Calculated properties

When Li₅FeN₃ (#9) is calculated with r2SCAN, the formation enthalpy is -0.5 eV per atom.

We ran r2SCAN+rVV10 on Ag2TiO3 (Imm2) and found that its formation enthalpy is -1.7 eV per atom.

As measured, Li2MnSnSe4 (orthorhombic) has a density of 4.126 g/cm³ (calculated from X-ray cell). We ran r2SCAN+rVV10 on Li₂MnSnSe₄ (#31) and found that its mass density is 4.17 g cm⁻³, its energy above the lowest-energy combination of other phases is -1 meV atom⁻¹ and its E_coh is 3.57 eV per atom.

When SiF4 (I-43m) is calculated with r2SCAN+rVV10, the lattice energy is 41.6 kJ mol⁻¹ and the lattice energy E_latt excluding the dispersion term is 22.0 kJ mol⁻¹.

When K3AlC6 (Pm-3m) is calculated with r2SCAN, the magnetic moment is 0.0 Bohr magnetons per atom.

We ran r2SCAN on Rb₃NiO₄ (#121) and found that its volume per atom is 20 Å^3/atom.

When CaY₂HfO₆ (#146) is calculated with HSE06, the calculated minimum direct band gap is 6.32 eV, the mass density is 5.91 g cm⁻³ and the energy above the lowest-energy combination of other phases is 50 meV atom⁻¹.

We ran r2SCAN on half-Heusler MgNiSb (F-43m) and found that its mass density is 6.19 g cm⁻³, its E_coh is 3.41 eV per atom and its electronic density of states at the Fermi level N(EF) is 0.476 per eV per atom.